Computed values

- Li₂Cd₃O₄ (space group R3̄m): r2SCAN volume 11.4 Å³ per atom
- ilmenite-type ZnMnO₃: r2SCAN energy gain ΔE of the spin-spiral (SS) state vs. the lowest collinear state 0.2 meV per magnetic atom
- ScAl₂CON (space group R3̄m): AFQMC on the volume (with the RPA's size correction and r²SCAN's curve) bulk modulus from auxiliary-field quantum Monte Carlo 188.4 GPa, volume from auxiliary-field quantum Monte Carlo 11.18 Å³ per atom
- CdPo (space group F-43m): HSE06 calculated smallest valence-to-conduction band separation at the same k-point 0.18 eV